First-principles data

GGA-PBEsol run on cubic SnY6SiC2 in Fm-3m finished: calculated E_gap = 0.00 eV
HSE06 hybrid DFT run on rhombohedral HfCdAs2 in R-3m finished: E_f = -0.54 eV per atom
r2SCAN meta-GGA run on rhombohedral Sn2Au in R-3m (remark: without LO-TO splitting) finished: highest Γ-point phonon frequency = 105 cm⁻¹
r²SCAN+SOC run on rhombohedral ordered GaP0.8As0.2 in R3m finished: average electron effective mass = 0.31 m_0
GGA-PBEsol run on rhombohedral AlIn2Sc2N5 in R3m (remark: doubtful) finished: orientation-averaged phonon thermal conductivity at 300 K = 7.068 W m⁻¹ K⁻¹, c-axis phonon thermal conductivity κph at T = 300 K = 5.164 W m⁻¹ K⁻¹, isotropic average of the lattice thermal conductivity tensor at 300 K in the absence of isotopic disorder = 7.075 W m⁻¹ K⁻¹
MGGAC run on monoclinic Zr2In2Ag2Te3Se3 in Pm finished: calculated E_gap = 0.35 eV
MACE-MPA-0 (machine-learned potential) run on BaSrB2O5 in P1 finished: minimum optical phonon frequency ω_min at the Γ point (imaginary modes negative) = 88.51 cm⁻¹
PET-OMAD-S (machine-learned potential) run on YIn2Al in P4/mmm (remark: without LO-TO splitting) finished: highest Γ-point phonon frequency = 223 cm⁻¹
HSE06 hybrid DFT run on orthorhombic As2S2Se in Pnnm finished: calculated E_gap = 0.49 eV; vs experiment: As2S2Se (amorphous): optical gap 1.79 eV (298 K, photon energy where absorption coefficient is about 8 cm-1, optical transmission)
rMS-RPBEl run on cubic YAgMgCa in F-43m, +2.4% uniaxial strain along [110] finished: DOS within ~0.2 eV of EF = 0.799 states/eV per atom, mean Fermi speed = 4.295 10⁵ m/s, elastic strain energy = 2.548 meV/atom, uniaxial stress (tension positive) = 1.305 GPa
PET-OMat-S (machine-learned potential) run on Ca2Zn2GeSn in P-6m2 finished: volume per atom = 23.4 Å^3/atom
PBEsol+U+SOC run on tetragonal molybdenum dioxide finished: calculated E_gap = 0.00 eV